Computed values

r2SCAN run on CoAu3 [I4/mmm] (remark: not the ground state) finished: net spin moment = 0.55 μB/atom
r2SCAN run on RhMn3 [P-4m2] finished: E_form = -0.31 eV/atom
r2SCAN run on CuSrO2 [Cmcm], at a pressure of 10 GPa finished: volume = 13.1 Å³ per atom
HSE06 run on CdCa3S4 [Pmmm] finished: E_form = -1.87 eV/atom